1. a-HfO2 slab with 6.7 surface OH per nm², reaction Hf(NMe2)4 → HfC8H24N4(H)* (in which the surface's O-H bond parts, with what it took from the surface in brackets; Hf(NMe2)4 = tetrakis(dimethylamido)hafnium) at a full inhibitor layer of FC6H4NH2 (bound by FC6H4NH2 + OH* → C6H5NF* + H2O; 3.3 per nm²), lateral cell area: 1.19 nm²: optB88-vdW//r²SCAN+rVV10 (remark: not checked against measurements; one patch of a glass that a learned potential made) apparent barrier (transition state vs. separated reactants) -0.66 eV, surface reaction barrier starting from the adsorbed state 0.47 eV, reaction energy from the separated reactants to the adsorbed products -1.18 eV